Computed values

Formula, Space group, Case, Functional, Remark, Result
the gas-phase reaction SiH3(OiPr) → SiH4 + Me2CO, -, -, PBE0-D3(BJ), not checked against measurements, activation enthalpy at 298 K (one step) 265.9 kJ/mol; activation entropy at 298 K and 1 bar (one step) -18 J/(mol K)
"a-HfO2 surface, F surface density 6.7 nm⁻²", -, "ligand transfer F* + Si(CH3)3(NMe2) → NMe2* + SiF(CH3)3, which hands NMe2 to a top Hf atom (originally bonded to 5 F and 1 O), 1.19 nm² surface cell", RPBE//r²SCAN+rVV10, "not checked against measurements; one patch of a glass that a learned potential made; the surface is metastable, as it has a lower form", "adsorption energy before reaction (negative if bound) 0.16 eV; reaction energy (from the separated reactants to the adsorbed products, before desorption) 0.68 eV; reaction energy (from the separated reactants to the separated products, in the surface's lowest form found) 0.15 eV"
clean Ru(0001) surface, -, "(benzene)(1,3-cyclohexadiene)ruthenium adsorbed on a full inhibitor layer of aniline (bound by aniline → C6H6N* + ½ H2; 1.9 per nm²), less one molecule per cell,, 1.57 nm² supercell", transition-state theory on rev-vdW-DF2//r²SCAN+rVV10, not checked against measurements; with estimated vibrations, Arrhenius activation energy of molecular desorption (250 °C) 2.55 eV; log10 of the rate constant of molecular desorption in s⁻¹ (150 °C) -12.3; log10 of the rate constant of molecular desorption in s⁻¹ (250 °C) -6.4; log10 of the rate constant of molecular desorption in s⁻¹ (350 °C) -2.5
wurtzite AlN doped with 33.3% In on the cation sites, -, "(0001) film, biaxial strain ε = -1%, one Al32In16N48 quasirandom cell, no domain walls", r²SCAN+rVV10, -, clamped-ion piezoelectric constant e33 -0.64 C/m²; internal-strain part of the piezoelectric constant e33 1.79 C/m²; clamped-ion elastic constant C33 440 GPa
the aqueous cleavage of the Si-Si bond of SiH2(OH)-Si(SiH3)2GeH3 (a cluster model of SiGe) by HF, -, "3 further explicit waters, etchant at 1 mol/L, associative path", LC-ωPBE-D3(BJ)/SMD//B3LYP-D4, this method missed its lab check; the change with temperature is unreliable, "log10 of the Eyring rate per bond in s⁻¹ (80 °C, 1 mol/L of etchant) -0.2"
initially clean Ge(100)-p(2×2) with buckled dimers after adsorption of 0.8 O atoms per nm², -, "removal of one surface atom as GeO(g), 1.28 nm² surface cell", rev-vdW-DF2//r²SCAN+rVV10, "not checked against measurements; a rebuilt layer, which a real surface needn't reach; an upper bound", "removal energy (at the easiest site found, with any ligands taken from the surface) 2.75 eV"
interstitial H in amorphous In-Zn oxide (In:Zn = 1:2), -, 156-atom sample no. 1, hybrid DFT (HSE06), a learned potential made the glass; not checked against measurements; the RPA puts such levels lower in energy, "transition level below conduction band (+1/-1, between each charge's most stable site, counting only the hydride at -1) -1.04 eV; transition level below conduction band (+1/-1, between each charge's most stable site) -0.88 eV"
Co segregated at the Σ9 (221)[1-10] symmetric tilt grain boundary in fcc Cu, -, 1 solute atom per 0.77 nm², RPBE, only its sign in r2SCAN was checked against measurements, Rice-Wang change in the work of separation per solute atom (negative if embrittling) (solute at its most stable site on either fracture surface) 0.04 eV
gas-phase reaction Pt(CH2CHCH2)2 → Pt(CH2CHCH2) + CH2CHCH2, -, -, optB88-vdW//PBE0-D3(BJ), not checked against measurements, reaction enthalpy at 298 K 359.5 kJ/mol
O-site N dopant in amorphous InGaZnO (In/Ga/Zn = 10/1/1), -, "in place of an O atom that was bonded to four In atoms at 2.09, 2.15, 2.26 and 2.42 Å", HSE06 (relaxed in HSE06), "a learned potential made the glass; not checked against measurements, and a related check on crystals missed; one site in one model", transition level below conduction band (0/-1) 0.69 eV; transition level above valence band (0/-1) 1.40 eV
RuAl(100) slab with Al termination and an adsorbed layer of Al atoms, -, surface cell area 1.07 nm², r²SCAN+rVV10//rev-vdW-DF2, not checked against measurements; lies above a mixture of thinner and denser layers in rev-vdW-DF2, "mean formation energy per adsorbate (3.7 per nm², against Al(s)) 0.26 eV; mean formation energy per adsorbate (5.6 per nm², against Al(s)) 0.20 eV; mean formation energy per adsorbate (7.4 per nm², against Al(s)) 0.13 eV; mean formation energy per adsorbate (9.3 per nm², against Al(s)) 0.14 eV; mean formation energy per adsorbate (11.2 per nm², against Al(s)) 0.11 eV"
dissociation of CClBr2 into CClBr and Br in the gas phase, -, -, CCSD(T)//ωB97X-D3(BJ), not checked against measurements, bond dissociation energy at 0 K 2.16 eV
In adatom on freestanding h-BN monolayer with one B vacancy and 3 O substituents on its rim, -, where the adatom comes to rest, r²SCAN+rVV10, -, Bader charge of In 0.09 e; Hirshfeld moment of In 0.76 μB; net spin moment 1 μB; shortest In-O distance 2.83 Å
the gas-phase reaction SiCl3(CH2CH2CH3) + Si(NH2)4 → Si(NH2)3(NHSiCl2(CH2CH2CH3)) + HCl, -, second reactant: a molecular model of an amino group; surface modeled: silicon nitride, ωB97X-D3(BJ), -, Si-Cl distance (reacting bond in the first reactant) 2.04 Å; Si-Cl Mayer bond order (reacting bond in the first reactant) 1.20; Hirshfeld charge on the Si in the first reactant 0.36 e; H-N distance (reacting bond in the second reactant) 1.01 Å; H-N Mayer bond order (reacting bond in the second reactant) 0.95
wurtzite AlN, P63mc, "Pb on Al's site, charge +1", HSE06 (partly with r²SCAN force constants) + T-matrix, "not checked against measurements; the defect's scattering is probably a little low; a weak resonance can come from the cell's size; from a small supercell, whose images affect the defect strongly", resonant phonon-scattering frequency 3.0 THz
Sn on B's site beside Cl on N's site in free-standing monolayer h-BN, -, -, r²SCAN+rVV10, depends on the cell's size; not checked against measurements, binding energy (positive if they attract) (between neutral defects) 3.81 eV
gaseous BiCl, -, name: bismuth monochloride, ωB97M-V//ωB97X-D3(BJ), -, Bi 6p share of the extra electron's orbital in the relaxed anion 94 %; Cl 3p share of the extra electron's orbital in the relaxed anion 4 %; root-mean-square radius of the extra electron's orbital in the relaxed anion 2.0 Å
"SiO2(0001) (α-quartz, 9.7 geminal silanols/nm²)", -, "Zr atom (in C12H33N4Zr; bonded to 4 N, and to O of the surface) of reacted Zr(NEtMe)4 (turned into C12H33N4Zr (with H from the slab, on O)), at a coverage of 0.70/nm²", r²SCAN on r²SCAN+rVV10 geometries, other products may be lower, "Bader charge of Zr (ground state) 2.39 e; Bader charge of Zr (with the core hole, counting its charge) 2.31 e; adsorbate's gain of Bader electrons with the core hole (which overstates the charge transfer) 0.12"
"AlMe2Cl adsorbed on GaN(10-10), with one NH2 on each top Ga and one H on each top N", -, associative (non-dissociative) adsorption at 1.01 nm⁻², r²SCAN+rVV10, -, net Bader charge on the adsorbate 0.01 e; vacuum level shift on adsorption 0.97 eV
N_O in a-InGaZnO4, -, "on the oxygen site formerly bound to zinc at 1.97 Å, gallium at 2.01 Å and indium at 2.11 and 2.54 Å, Fermi energy at the conduction band edge, with respect to ½N2 and ½O2", DFT (r2SCAN), "a learned potential made the glass; not checked against measurements, and a related check on crystals missed; a single hole may be bound too weakly; one site in one model", formation energy (charge 0) 4.78 eV
acid hydrolysis of the Si–C bond in Si(OH)3-C(SiH3)3 (a cluster model of SiC or SiCO) by H3O⁺ in aqueous solution, -, "associative pathway, 3 additional explicit waters, etchant concentration 1 mol/L", PBE0-D3(BJ)/SMD//B3LYP-D4, "this method missed its lab check; the change with temperature is unreliable; probably too high, as the hydronium must stay beside the bond", "log10 of the Eyring rate per bond in s⁻¹ (80 °C, 1 mol/L of etchant) -13.9; log10 of the Eyring rate per bond in s⁻¹ (160 °C, 1 mol/L of etchant) -10.9"
ScPt2Sn, Fm-3m, r2SCAN-relaxed structure, DFT (r2SCAN), the lattice has imaginary phonons at 295 K in one or more functionals, ballistic conductance per area (across the (001) plane) 0.706 ×10¹⁵ S/m²; ballistic conductance per area (across the (110) plane) 0.739 ×10¹⁵ S/m²; ballistic conductance per area (across the (111) plane) 0.761 ×10¹⁵ S/m²
an isolated pair of neutral Cr and Co atoms, -, "lowest electronic state found, relative to the separate atoms", scalar-relativistic MP2, not checked against measurements, interaction energy (0.25 Å apart) 7144.8 eV; interaction energy (0.3 Å apart) 4582.0 eV; interaction energy (0.35 Å apart) 3104.0 eV; interaction energy (0.4 Å apart) 2199.8 eV; interaction energy (0.45 Å apart) 1571.0 eV; interaction energy (0.5 Å apart) 1092.3 eV
gaseous Si(NEt2)(OMe)3, -, name: (diethylamino)trimethoxysilane, binary-encounter-Bethe (BEB) theory on Hartree-Fock orbitals with an ωB97M-V threshold, not checked against measurements, total electron-impact ionization cross section at 10 eV 0.295 Å²; total electron-impact ionization cross section at 12 eV 0.623 Å²; total electron-impact ionization cross section at 15 eV 2.36 Å²; total electron-impact ionization cross section at 20 eV 7.63 Å²; total electron-impact ionization cross section at 30 eV 16.7 Å²; total electron-impact ionization cross section at 50 eV 24.9 Å²